Within DFT-r2SCAN, a small hole polaron in orthorhombic MgGeN2 (space group Pna21, no. 33) is found to have a self-trapping energy EST of 0.04 eV, a level position above the VBM of 0.59 eV and a structural distortion energy ΔE_dist of 0.55 eV.
Within DFT-r2SCAN, a small hole polaron in Y4Zr3O12 (space group P-1, no. 2) is found to have a self-trapping energy EST of 0.74 eV, a level position above the VBM of 2.06 eV and a structural distortion energy ΔE_dist of 1.32 eV.